First-principles data

With rev-vdW-DF2//r2SCAN+rVV10, we obtain for the reaction [C4H9S]* + HfCp(OMe)3 → OMe* + [C4H9S]Hf(C5H5)(OMe)2 (HfCp(OMe)3 = (cyclopentadienyl)trimethoxohafnium) at a full inhibitor layer of butanethiol (bound by BuSH + OH* → C4H9S* + H2O; 3.3 per nm²), less one molecule per cell, on a-HfO₂ (6.7 OH/nm²) (1.19 nm² supercell) (remark: not checked against measurements; one patch of a glass that a learned potential made) a ΔE_rxn (separated reactants → separated products) of 1.16 eV.